Within HSE06-D3(BJ)//r2SCAN+rVV10, the etch step (*NH)2(*O)SiF + HF(g) + NH3(g) → (*NH)2SiF2 + *OH + NH3(g) (HF breaking the Si-O back bond, with NH3 as the proton's relay; NH in place of two of the site's O neighbours) on α-cristobalite SiO₂(101) at a single-silanol coverage of 4.9 groups/nm² (1.63 nm² cell) (remark: r2SCAN+rVV10 missed its lab check on barriers; a higher saddle may lie on the way; a proton is already shared or passed in the adsorbed state; the products lie above the transition state; the saddle covers only a later part of the step) is found to have an activation barrier (from the adsorbed state) of 1.38 eV. The reaction SnCl2(g) + H* → SnHCl2* (insertion in a surface bond) at a surface Ge atom on H-passivated Ge(111) (1.25 nm² cell) was studied in r2SCAN+rVV10 (remark: not checked against measurements), where its activation barrier (from the adsorbed state) equals 1.31 eV, its transition-state energy (relative to the separated reactants) equals 0.76 eV, its reverse barrier equals 1.44 eV and its overall barrier (largest rise from any state to a later one) equals 1.31 eV.